DFT results

formula	space group	case	theory	remark	result
(2×1)-reconstructed Si(100) surface with each dimer capped by one OH and one H and all OH on the same side of the row	-	band of the Hf-Cl stretch of Cl bonded to Hf (2 modes per cell) at the reacting site after the step O-H* + HfCl4 → O-HfCl3* + HCl, 1.2 nm² cell	PBEsol	the product may have lower forms	intensity-weighted mean harmonic frequency 358 cm⁻¹
B1 magnesia	-	Ti_Mg–B_Mg pair, charge +2, C1 but nearly Cs symmetry, local vibrational mode: the 2nd highest of 4	PBEsol at r²SCAN's lattice	its lab check passed, but had no case like this	harmonic vibrational wavenumber 1134 cm⁻¹
ferroelectric orthorhombic hafnia	-	H_i–V_Hf pair, charge -3, C1 symmetry, local vibrational mode: the highest of 2, mainly a stretch of O-H	RPBE at r²SCAN's lattice	-	harmonic vibrational wavenumber 3653 cm⁻¹
gaseous OsCl3⁻	-	quintet, anion of: osmium trichloride	ωB97X-D3(BJ)	-	mode 1 harmonic frequency (6 modes sorted low to high) 30 cm⁻¹; mode 2 harmonic frequency (6 modes sorted low to high) 33 cm⁻¹; mode 3 harmonic frequency (6 modes sorted low to high) 86 cm⁻¹; mode 4 harmonic frequency (6 modes sorted low to high) 302 cm⁻¹; mode 5 harmonic frequency (6 modes sorted low to high) 303 cm⁻¹; mode 6 harmonic frequency (6 modes sorted low to high) 316 cm⁻¹
4H-silicon carbide	P63mc	point defect B_i, 4H polytype, charge +3, C3v symmetry, local vibrational mode: the highest of 2, in a phonon gap	RPBE at r²SCAN's lattice	its lab check passed, but had no case like this	harmonic vibrational wavenumber 655 cm⁻¹
α-aluminum oxide	-	H_i–Ga_Al pair, charge +1, C1 symmetry, local vibrational mode: the 3rd highest of 3, a bend or wag of H across its bond to O	PBEsol at r²SCAN's lattice	may lie within the host's longitudinal optical band	harmonic vibrational wavenumber 924 cm⁻¹
gaseous RhO2	-	name: rhodium dioxide	ωB97X-D3(BJ)	-	mode 1 harmonic frequency (3 modes sorted low to high) 192 cm⁻¹; mode 2 harmonic frequency (3 modes sorted low to high) 848 cm⁻¹; mode 3 harmonic frequency (3 modes sorted low to high) 894 cm⁻¹
beta-silicon nitride	-	point defect C_i, charge +4, Cs symmetry, local vibrational mode: the highest of 2, mainly a stretch of N-C	r²SCAN	-	harmonic vibrational wavenumber 1443 cm⁻¹; vibrational frequency in the harmonic approximation with the defect's C labelled as ¹³C rather than ¹²C 1406 cm⁻¹; ν̃_harm (¹⁴N → ¹⁵N at an N 1.33 Å from the defect C) 1431 cm⁻¹
alpha-quartz SiO2	P3221	interstitial C, charge -1, C1 symmetry, local vibrational mode: the highest of 2, mainly a stretch of O-C	HSE06 at r²SCAN's lattice	its lab check passed, but had no case like this	harmonic vibrational wavenumber 1362 cm⁻¹
cubic calcium fluoride	-	V_F–O_F pair, charge 0, C2v symmetry, local vibrational mode: the 3rd highest of 3	RPBE at r²SCAN's lattice	may lie within the host's longitudinal optical band	harmonic vibrational wavenumber 446 cm⁻¹
AlN(0001) with 0.75 ML NH2 and 0.25 ML NH3 on the top-layer Al atoms	-	band of the less bonded N-H stretch of hydrogen-bonded NH2 bonded to Al (3 modes per cell), 1.0 nm² cell	rev-vdW-DF2	the slab has an unscreened polarization field	intensity-weighted mean harmonic frequency 3416 cm⁻¹
OH-covered β-Ga2O3(010) with 5.8 terminal OH nm⁻² and 5.8 bridging OH nm⁻²	-	band of the bend of OH bonded to Ga (the 2nd highest in wavenumber of 4 such; 2 modes per cell), 1.4 nm² cell	rev-vdW-DF2	such values missed their lab check in r2SCAN+rVV10	intensity-weighted mean harmonic frequency 945 cm⁻¹